DFT results

compound; symmetry; system; functional; remark; result
clean (110)-oriented GaAs surface; -; S atom (bonded to 2 H, and to Ga of the surface) of intact adsorbed H2S, coverage 0.74 per nm²; r²SCAN+rVV10; -; "bond length S-H 1.37 Å; bond length S-Ga (to the surface) 2.51 Å; height above the adsorbate-free surface's top heavy atom 1.6 Å"
layered hexagonal GaN alloyed with Zn and Sn (16.7% and 16.7% of the cation sublattice, respectively), flat layers imposed; -; stress-free, one quasi-random Ga32Zn8Sn8N48 cell; r²SCAN+rVV10; -; "effective coordination number of N 3.6; mean bond length of N 1.977 Å"
ferroelectric LiTaO3; No. 161; Pb_Ta center; hybrid DFT (HSE06); -; "distance from the Pb atom to its nearest neighbour, O (charge +3) 2.04 Å; displacement of the Pb atom from the lattice site (charge +3) 0.11 Å; distance from the Pb atom to its nearest neighbour, O (charge -1) 2.08 Å; displacement of the Pb atom from the lattice site (charge -1) 0.01 Å; distance from the Pb atom to its nearest neighbour, O (charge -3) 2.29 Å; displacement of the Pb atom from the lattice site (charge -3) 0.20 Å"
ScF3(100) at its fivefold site; -; ligand transfer F* + HI → I* + HF, which hands I to a top Sc atom (originally bonded to 5 F), 1.62 nm² cell; r²SCAN+rVV10; "the saddle covers only a later part of the step; the saddle may be that of another motion"; "Bader charge of the reacting Sc atom at the transition state 2.22 e; Bader charge of the reacting F atom at the transition state -0.74 e; Bader charge of the reacting H atom at the transition state 0.75 e; Bader charge of the reacting I atom at the transition state -0.61 e"
IrO2(110)/PbTiO3(001)/IrO2(110) capacitor (P4mm film, O-terminated electrodes) under short-circuit conditions; -; 11 cation planes thick, ending in TiO2, rutile IrO2 strained to fit the film, abrupt single-domain model; PBEsol on r²SCAN+rVV10 geometries; "the same calculation in HSE06 missed its lab check; an electrode reconstructed; a band edge is near the Fermi level in r2SCAN+rVV10, so carriers may spill into the film"; "electron barrier (interface that the polarization points away from) 1.42 eV; electron barrier (interface that the polarization points toward) 0.98 eV; hole barrier (interface that the polarization points away from) 0.23 eV; hole barrier (interface that the polarization points toward) 0.68 eV"
a-InGaZnO (In:Ga:Zn = 1:3:2); -; nearest metal to an H on metal at interstitial H (charge -1); DFT (r2SCAN); "such values missed their lab check; a learned potential made the glass; some sites aren't minima in HSE06; some sites include a lasting rearrangement of the glass; most sites probably have a lower form"; "size of the quadrupole coupling C_Q of ⁶⁷Zn (mean over 14 sites where that is Zn) 22.3 MHz; size of the quadrupole coupling C_Q of ⁶⁷Zn (lowest of 14 sites where that is Zn) 6.1 MHz; size of the quadrupole coupling C_Q of ⁶⁷Zn (highest of 14 sites where that is Zn) 36.1 MHz; scatter (1σ) of the size of the quadrupole coupling C_Q of ⁶⁷Zn (over 14 sites where that is Zn) 8.8 MHz; size of the quadrupole coupling C_Q of ⁶⁷Zn (mean over the 11 sites where it's bonded to 3 O and 1 H) 22.8 MHz; size of the quadrupole coupling C_Q of ⁶⁷Zn (mean over the 3 sites where it's bonded to 4 O and 1 H) 20.5 MHz"
the second intermediate in the aqueous cleavage of the Si-Si bond of Si(OH)2-Si on an edge of a ten-atom cage cut from silicon and capped with H, as on a (100) face (a cluster model of silicon) by NH2O⁻; -; "3 further explicit waters, etchant at 1 mol/L, associative path; at this point: with the bond broken and a new group on the center"; B3LYP-D4/C-PCM; -; Si-Si distance (bond to the leaving group) 4.178 Å
uncovered, distorted (100) face of TaN in its cubic phase; -; "surface Ta atom (bonded to 5 N and H, and to C of the adsorbate; 0.7 Å below the adsorbate-free surface's top heavy atom; one of 2 alike) beside intact adsorbed GaMe3, coverage 0.65 per nm²"; r²SCAN ΔSCF on r²SCAN+rVV10 geometries; "its lab check passed, but had no case like this; the thin slab distorts; the surface is metastable, as it has a lower form; the slab is probably too thin, so it may be 0.4 eV off; its calibration, in a metal, may not carry over"; core-level Ta 4f7/2 binding energy (from the Fermi level, calibrated to one measured line) 23.96 eV
wz-AlN:Mg,Ta with 25% Mg and 12.5% Ta as percentages of all cation sites; -; (0001) film at -3% biaxial strain, one quasi-random Al30Mg12Ta6N48 cell, uniform polarization reversal through the layered hexagonal structure; r²SCAN+rVV10; "this method missed its lab check; real films switch at far lower fields"; "intrinsic coercive field from the path's steepest slope (forward) 38.2 MV/cm; intrinsic coercive field from the path's steepest slope (backward) 36.3 MV/cm"
a-InGaZnO (In:Ga:Zn = 1:4:1); -; "Zn atom (with a share of the trapped electrons; neighbours O at 1.90, 1.96 and 2.10 Å; nearest metal In at 2.61 Å; 3.37 Å from the defect) at interstitial H (charge -1; as a hydroxyl; nearest metals Ga at 2.2 Å, Ga at 2.7 Å, Ga at 2.7 Å, Ga at 2.8 Å and In at 3.0 Å)"; LAK on r²SCAN geometries; "such values missed their lab check; a learned potential made the glass; metals trap two of the electrons, and in HSE06 such forms are almost never as stable as charge +1; includes a lasting rearrangement of the glass"; "quadrupole coupling C_Q of ⁶⁷Zn 26.0 MHz; field-gradient asymmetry η 0.12"
Ga transport along the (10-12)/[1-210] symmetric tilt grain boundary in hexagonal close-packed Ru; -; -; RPBE; "the same calculation in r2SCAN missed its lab check; may depend on the cell's width"; "activation energy in the easiest direction minus the bulk's -1.10 eV; activation energy in the easiest direction minus the bulk's, plus the segregation energy -1.66 eV"
Ga2O3 with an amorphous structure; -; "Ga atom (bonded to 5 O; 3.75 Å from the defect) at an O vacancy holding one H (charge -1; as H on metal; the missing O was bonded to 3 Ga; nearest metals Ga at 2.0 Å, Ga at 2.0 Å, Ga at 2.6 Å, Ga at 2.7 Å and Ga at 3.0 Å)"; DFT (r2SCAN); "such values missed their lab check; a learned potential made the glass; metals trap two of the electrons"; "quadrupole coupling C_Q of ⁷¹Ga 20.3 MHz; field-gradient asymmetry η 0.85"
TaC; No. 225; vacancy-mediated Sn diffusion, on C's site, paired with a vacancy of C; PBEsol on r²SCAN geometries; the same calculation in r2SCAN missed its lab check; activation energy of diffusion at a fixed vacancy concentration 3.08 eV
NiSi; No. 62; freestanding (100) thin film (t = 1.28 nm), 20 atomic layers, both faces Si-terminated and cut 0.87 Å above the next Ni layer, with 5.4 Cl atoms/nm² adsorbed in an ordered layer on the top face; DFT (r2SCAN); -; density of states at the Fermi level (per atom of the conductor) 0.376 states/(eV atom)
amorphous In-Zn-O with In:Zn = 2:1; -; O atom (bonded to 2 In and 1 Zn at 1.98 to 2.27 Å), defect-free, quenched sample 3; r²SCAN with semicore states; "such values missed their lab check; a learned potential made the glass"; quadrupole coupling C_Q of ¹⁷O 1.90 MHz
the reaction WOF4(g) + 2 H2O(g) → W(s) + 3/2 O2(g) + 4 HF(g); -; -; ωB97M(2) with measured sublimation enthalpies; the same calculation in ωB97M-V missed its lab check; reaction enthalpy at 298 K 9.25 eV